Q: What does DFT-r2SCAN give for SnBaO3 (Pm-3m, cubic) (cubic perovskite, ideal tensile test along [111], cell free to relax under zero stress in the other components) (remark: past the first instability in r2SCAN)?
A: The Ba-O bond length (most elongated bond of this type) under a tensile strain of 27.5% is 3.449 Å, the Ba-O bond length (most elongated bond of this type) under a tensile strain of 30% is 3.500 Å, the Ba-O bond length (most elongated bond of this type) under a tensile strain of 32.5% is 3.552 Å, the Ba-O bond length (most elongated bond of this type) under a tensile strain of 35% is 3.604 Å, the Ba-O bond length (most elongated bond of this type) under a tensile strain of 37.5% is 3.657 Å and the Ba-O bond length (most elongated bond of this type) under a tensile strain of 40% is 3.709 Å.